Simulation summary

## a shorted capacitor of polar (Pca21) Hf0.5Zr0.5O2 (001) between Ta-ended TaN(111) electrodes, 8 cation planes thick, ordered alloy, rock-salt TaN strained to fit the film, abrupt single-domain model, polarization counted from cubic fluorite, with 1/2 H added for each outermost cation at its top interface, polarized toward the top interface, at the interface that the polarization points toward
r2SCAN+rVV10 results
remark: not checked against measurements; an electrode reconstructed
area-normalised count of contacts from film hydrogen to electrode tantalum: 3.8 per nm²
shortest H(film)–Ta(electrode) distance: 1.81 Å
mean contact distance d(H_film–Ta_electrode): 1.86 Å
area-normalised count of contacts from film oxygen to electrode tantalum: 11.4 per nm²
shortest O(film)–Ta(electrode) distance: 2.01 Å
mean contact distance d(O_film–Ta_electrode): 2.15 Å

## Fe4 cluster adsorbed on clean GaN(10-10), most stable structure located, not reacted with the substrate
rev-vdW-DF2 results
remark: the same calculation in r2SCAN+rVV10 missed its lab check; rests on an intact structure that is metastable against reacting with the surface; the flat form isn't level
per-atom energy with the bulk metal as zero: 1.49 eV
Eb/n relative to isolated gas-phase atoms (positive = bound): 3.54 eV
fragmentation energy, N → 2 + 2 atoms, both fragments adsorbed: 0.73 eV

## interstitial Ge in organosilicate glass (SiCOH) where methyl groups number one-third of the Si atoms, average of the lowest-energy sites of the cells
PBEsol on r2SCAN geometries results
remark: not checked against measurements; the glass is a bond-switching model
(+2/0) transition level above the valence band: 1.82 eV

## zincite (ZnO), point defect Ni_i, most stable configuration on the diffusion path
HSE results
remark: a rival form or path lies close; the supercell may bias an open shell's anisotropy; not checked against measurements
min eig(Pij), elastic dipole tensor, q = +2, EF − E_VBM = 0 (positive for expansion): 7.0 eV
middle eigenvalue of the elastic dipole tensor, charge state +2, EF at the valence band maximum (positive for lattice expansion): 12.5 eV
largest principal value of the elastic dipole tensor in charge state +2 with the Fermi level at the VBM (positive for lattice expansion): 12.5 eV

## a-InZnO (In:Zn = 2:1), O atom (bonded to 4 In at 2.05 to 2.45 Å), quenched structure 3, no defects
LAK on r2SCAN geometries results
remark: such values missed their lab check; a learned potential made the glass
C_Q(¹⁷O): -2.38 MHz

## a-GaZnO (Ga:Zn = 5:1), O atom (bonded to 3 Ga and 1 Zn; 3.47 Å from the defect) at interstitial H (charge -1; as H on metal; nearest metals Zn at 1.7 Å, Ga at 1.7 Å, Zn at 2.5 Å, Ga at 2.9 Å and Ga at 3.1 Å)
LAK on r2SCAN geometries results
remark: such values missed their lab check; a learned potential made the glass; usually not the lowest form at this charge
C_Q(¹⁷O): 3.31 MHz

## MgO in Fm-3m, Na on Mg's site next to a vacancy of Mg, charge 0, spin 3/2, about Cs symmetry, nucleus: O with 5 Mg at 2.13 to 2.22 Å, 2.9 Å from the atom with the most spin
r2SCAN on HSE06 geometries results
¹⁷O nuclear quadrupole coupling e²Qq/h: -10.6 MHz
Voronoi spin population of the atom: 0.595 electrons

## a-In–Ga–Zn–O with cation ratio In:Ga:Zn = 1:4:1, Ga atom (neighbours O at 1.83, 1.89 and 1.94 Å; H at 1.52 Å; nearest metal Ga at 3.11 Å; 1.52 Å from the defect) at an O vacancy holding one H (charge -1; as H on metal; the missing O was bonded to 1 In and 2 Ga; nearest metals In at 1.7 Å, Ga at 1.9 Å, Ga at 1.9 Å, Ga at 3.2 Å and Ga at 3.6 Å)
HSE06 on r2SCAN geometries results
remark: such values missed their lab check; a learned potential made the glass; metals trap two of the electrons, and in HSE06 such forms are almost never as stable as charge +1
⁷¹Ga C_Q: -26.8 MHz
EFG asymmetry parameter η: 0.45

## O vacancy near the interface of monoclinic ZrO2(001) on amorphous SiO2, layer: amorphous SiO2, distance from interface 2: 4.6 Å, bonded atoms: 2 Si
HSE results
remark: one site in one model; a metastable level; this method missed its lab check; includes rebonding
mass-weighted displacement ΔQ between charge states +1 and 0: 13.5 amu^½ Å

## InAlP2 (P-4m2) with O on 1.56% of the P sites (3.4×10²⁰ cm⁻³), ordered alloy, periodic array of neutral dopants, at the undoped r2SCAN lattice, no spin-orbit coupling
LAK on r2SCAN geometries results
remark: not checked against measurements; other states lie between the host-like edges
theoretical doping-induced band gap change between the host-like band edges: 0.059 eV

## a-Ta2O5 functionalized with OH at 4.7 groups/nm², Hf atom (bonded to 4 Cl, and to 2 O of the surface) of intact adsorbed HfCl4, coverage = 0.79/nm2
r2SCAN ΔSCF on r2SCAN+rVV10 geometries results
remark: its lab check passed, but had no case like this; one small patch, and a learned potential made the glass; the surface is metastable, as it has a lower form; its calibration, in a metal, may not carry over; less sure for a transition metal in a compound
binding energy Eb of the hafnium 4f7/2 level with respect to the vacuum level of the surface without adsorbates (calibrated to one measured line): 21.79 eV

## MoOCl3(ads) → MoOCl2(ads) + Cl(ads) on Mo(110) at a Zn precoverage of 14.3 nm⁻², 1.12 nm² of surface per periodic cell
harmonic transition-state theory on rev-vdW-DF2 results
remark: this method missed its lab check on clean surfaces' barriers; may be too fast, as any rise to the separated fragments isn't counted
log10 of the forward rate constant in s⁻¹ at 200 °C: 10.4
log10 of the forward rate constant in s⁻¹ at 300 °C: 10.8
log10 of the forward rate constant in s⁻¹ at 400 °C: 11.1
log10 of the reactive sticking coefficient at 300 °C: 0.0